DFT (PBEsol) gives wurtzite AlN with Yb on 33.3% of the cation sites (stress-free, one quasi-random Al32Yb16N48 cell) a static dielectric tensor component ε_11 = ε_22 at constant strain (3 ∥ c) of 9.96 and a static dielectric tensor component ε_33 at fixed strain of 13.19. r²SCAN+rVV10 gives the removal of one surface atom as PF3(g) on initially clean InP(110) after adsorption of 5.4 F atoms per nm² (1.47 nm² slab cell) (remark: not checked against measurements; a rebuilt layer, which a real surface needn't reach; an upper bound) a ΔE_removal at the most favorable site found, with any ligands drawn from the surface of 3.26 eV. harmonic transition-state theory on r²SCAN+rVV10//rev-vdW-DF2 predicts that HI* dissociation to H* and I* on γ-TiAl(110) with Al termination (remark: the same calculation in rev-vdW-DF2 missed its lab check on barriers; the path may rise further; only an estimate, as no saddle converged; the slab's lower magnetic state isn't used) has a log10 of the forward rate coefficient in s⁻¹ at 200 °C of 12.8, a log10 of the forward rate coefficient in s⁻¹ at 300 °C of 12.9, a log10 of the forward rate coefficient in s⁻¹ at 400 °C of 13.0, a log10 of the reverse reaction rate per site in s⁻¹ at unit coverages and 300 °C of -2.4 and a log10 of the reactive sticking coefficient at 300 °C of -0.1. ωB97M-V/C-PCM//B3LYP-D4 gives the aqueous cleavage of the Hf-O bond of Hf(OH)3-OAl(OH)2(H2O) (a cluster model of doped or mixed HfO2) by acid hydrolysis with H3O⁺ (3 further explicit waters, etchant at 1 mol/L, hydrolysis) (remark: this method missed its lab check; the metal has fewer neighbors than in many solids, so may react far more easily than its film; the metal may hold too few waters; ωB97M-V's barriers on metals are below measured ones; forms with a further bridge, which can be much lower, were left out) a Gibbs free energy barrier at 25 °C (largest rise from the reactants or any preceding minimum) of 53.2 kJ mol⁻¹ and a common logarithm of the transition-state theory (TST) rate per bond per second in 1 molar etchant at 25 °C of 3.5.